Computed values

## tetragonal GaCu2BS4 (space group I-4), hole self-trapping
r²SCAN results
remark: no self-trapped carrier was found
trapping energy: 0.00 eV

## (100)-oriented cubic TiNi4GeO8 surface (space group F-43m), outermost layer half a layer of Ni2O4, subsurface Ti, from the bulk band edges
r2SCAN+U results
electron affinity: 4.31 eV

## tetragonal W7Ti (space group P4/mmm), Ga as a dilute alloying solute
r²SCAN results
remark: it replaces W
heat of solution at saturation: 1.51 eV
change of volume: -0.3 Å³ per solute atom

## chalcostibite-type CuSbSe2, point defect Te_Sb, growth conditions most conducive to defect formation
r2SCAN+rVV10 with HSE06 band edges results
formation energy with Fermi level in mid gap: 0.86 eV

## 4H-SiC, (B_Si + B_C) complex
r²SCAN results
binding energy (positive if they attract) (B_C(0) + B_Si(-1) → B_C–B_Si(-1)): 0.56 eV
binding energy (positive if they attract) (B_C(-1) + B_Si(-1) → B_C–B_Si(-2)): -0.50 eV

## wurtzite GaN (space group P63mc), Ga on N's site
r2SCAN with HSE06 band edges results
remark: further charges may be stable
emission width at 300 K (electron capture at charge +2): 0.58 eV

## monoclinic Rh2BaSi9 (space group C2/c), point defect As_Si, on the 4e position, fractional coordinates 0, 0.75, 0.25
DD-RSH-CAM results
remark: further charges may be stable
transition level above valence band (+1/0): 0.17 eV
transition level below conduction band (+1/0): 0.00 eV

## (211)-oriented cubic Hg4Ni surface (space group Im-3m), outermost layer NiHg2, subsurface 2 Hg
r²SCAN results
work function: 4.29 eV

## HoIr2Si2 (space group P4/nmm), (001) surface, ending in Ho over Ir and, on the other side, ending in Si over 2 Ir
r²SCAN results
mean surface energy: 1.87 J/m²
mean tensile surface stress averaged over directions: 0.7 N/m

## fluorite CaF2, (F_i + F_i) complex
r²SCAN results
transition level above valence band (+1/0): 0.07 eV
transition level above valence band (0/-1): 1.04 eV
transition level above valence band (-1/-2): 1.33 eV

## (001)-oriented tetragonal Cu2SrO2 surface (space group I41/amd), outermost layer half a layer of SrO2, subsurface 2 Cu, from the bulk band edges
r²SCAN results
electron affinity: 1.53 eV

## (010)-oriented orthorhombic GaTi3N surface (space group Cmcm), outermost layer 1.5 Ga (out of 2 Ga), subsurface 2 Ti
r²SCAN results
work function: 4.33 eV

## (210)-oriented orthorhombic TiLa2O5 surface, outermost layer O, subsurface 2 O, from the bulk band edges
HSE results
ionization energy: 6.68 eV

## tetragonal AgBaTeF (space group P4/nmm), point defect N_Te
HSE results
transition level above valence band (+1/0): 0.06 eV
transition level below conduction band (+1/0): 2.46 eV
transition level above valence band (0/-1): 0.90 eV
transition level below conduction band (0/-1): 1.62 eV

## (100)-oriented monoclinic GeSeS surface (space group P21/c), outermost layer SeS, subsurface Ge, from the bulk band edges
HSE results
electron affinity: 3.91 eV

## tetragonal AlZn2AgTe4 (space group I-42m), point defect Zn_Al, growth conditions most conducive to defect formation
r2SCAN+rVV10 with HSE06 band edges results
formation energy with Fermi level at valence band top (charge 0): 0.88 eV
formation energy with Fermi level at valence band top (charge -1): 0.93 eV